| Compound | Space group | Case | Theory | Remark | Result |
|---|---|---|---|---|---|
| amorphous In-Ga-Zn oxide (In:Ga:Zn = 3:2:1) | - | O atom (bonded to 2 In and 2 Ga at 1.90 to 2.43 Å), defect-free, quenched sample 4 | r2SCAN with semicore states | such values missed their lab check; a learned potential made the glass | quadrupole coupling C_Q of ¹⁷O 3.69 MHz |
| gas-phase ligand-exchange reaction VOCl3 + SiH2Cl2 → VH(O)Cl2 + SiHCl3 | - | - | ωB97M-V//ωB97X-D3(BJ) | not checked against measurements | activation enthalpy at 298 K (from separated reactants, singlet path) 96.7 kJ/mol |
| monoclinic ZrO2 | P21/c | Ga on Zr's site, net spin 2 μB at charge +1 and 1 μB at charge 0, in a metastable form at charge +1 | HSE06 | the same atoms are lower as another defect; from an extrapolated curve; such values missed their lab check | relaxation energy (charge +1, from the geometry of charge 0) 0.82 eV; Huang Rhys factor (charge +1, from the geometry of charge 0) 21 |
| β-Si3N4(0001) with 6.0 NH2 and 6.0 NH per nm² | - | band of the bend of CH bonded to two C (mixed with the C-C stretch of CH bonded to two C; the 2nd highest in wavenumber of 9 such; one mode per cell) at the reacting site after the step N-H* + SiPh(OMe)3 → N-SiPh(OMe)2* + MeOH, 1.5 nm² cell | r2SCAN+rVV10 | the product may have lower forms | share of the named motion in the band 62 % |
| a single Ni adatom at an A step (with a square microfacet) of Os(0001) | - | - | r2SCAN+rVV10 | - | energy at the step's foot relative to the terrace -1.102 eV |
| tetragonal PbZr0.5Ti0.5O3(001) thin film (space group P4mm) with vanadium (001) top and bottom electrodes shorted together | - | 16 cation planes thick, ending in (Zr,Ti)O2 below and PbO above, ordered alloy, bcc V strained to fit the film, single domain, polarized away from the top interface | PBEsol with a finer k-mesh on r2SCAN+rVV10 geometries | the same calculation in HSE06 missed its lab check; the electrode is strained by up to 5.3%; an interface reacted; carriers spilled into the film in r2SCAN+rVV10, so barriers and fields reflect a pinned band edge, not the interface | electron barrier (interface that the polarization points away from) 1.02 eV; electron barrier (interface that the polarization points toward) -0.26 eV; hole barrier (interface that the polarization points away from) 1.40 eV; hole barrier (interface that the polarization points toward) 2.68 eV |
| OH-terminated α-cristobalite SiO2(101) with 4.9 OH nm⁻² as single silanols | - | reaction Zn-O-H* + Ti(OMe)4 → Zn-O-Ti(OMe)3* + MeOH (next cycle's ligand exchange; following O-H* + ZnMe2 → O-ZnMe* + CH4 and then O-ZnMe* + H2O → O-Zn(OH)* + CH4; the grafted Zn is bonded to one O and one OH of the surface), 1.63 nm² supercell | rev-vdW-DF2//r2SCAN+rVV10 | r2SCAN+rVV10 missed its lab check on barriers | activation barrier (from the adsorbed state) 0.75 eV; transition-state energy (relative to the separated reactants) -0.78 eV; reverse barrier (from the adsorbed products) 0.45 eV; overall barrier (largest rise from any state to a later one, desorption included) 1.07 eV |
| hydroxylated hexagonal La2O3(0001) (10.0 OH nm⁻²) | - | reaction O-H* + Hf(NMe2)4 → O-Hf(NMe2)3* + HNMe2 (first ligand exchange), 1.20 nm² surface cell | HSE06-D3(BJ)//r2SCAN+rVV10 | r2SCAN+rVV10 missed its lab check on barriers; the path ends above the lowest product, and the step's own rise may be far lower | overall barrier (largest rise from any state to a later one, desorption included) 0.59 eV |
| w-AlN | - | pair made of a Ti atom occupying an Al lattice site and a Zr atom occupying an Al lattice site (Ti(Al)–Zr(Al)), charge 0, spin 1, about Cs symmetry, nucleus: Al with 4 N at 1.83 to 1.90 Å, 3.23 Å from the atom with the most spin, mean of 2 alike | DD-PBE0 on HSE06 geometries | the ground state is unsure; the isotropic part lacks core polarization | isotropic ²⁷Al hyperfine coupling a 15.1 MHz; axial ²⁷Al hyperfine coupling b (A∥ = a + 2b) 1.12 MHz |
| O diffusion along the Σ13 (320)[001] symmetric tilt grain boundary in fcc Cu | - | - | PBEsol | the same calculation in r2SCAN missed its lab check | energy of the substitutional O above the most stable state of O there 0.11 eV; energy of the interstitial O above the most stable state of O there 0.00 eV |
| aqueous-phase scission of the zirconium–oxygen bond in ZrF3-OZr(OH)3 (a molecular model for ZrO2) by HF | - | 3 additional explicit water molecules, 1 M etchant, pathway in which the metal first binds the incoming group | r2SCAN-D4/SMD//B3LYP-D4 | this method missed its lab check; the change with temperature is unreliable; the metal has fewer neighbors than in many solids, so may react far more easily than its film; the metal may hold too few waters; ωB97M-V's barriers on metals are below measured ones; forms with a further bridge, which can be much lower, were left out | log10 of the Eyring rate per bond in s⁻¹ (80 °C, 1 mol/L of etchant) 4.8 |
| corundum (Al2O3) | - | Pt atom occupying an Al lattice site (Pt(Al)), net magnetization 1 μB (q = 0), 2 μB (q = -1) | DD-r2SCAN | such values missed their lab check | emission width at 0 K (electron capture at charge 0) 0.81 eV; emission width at 0 K (hole capture at charge -1) 0.70 eV |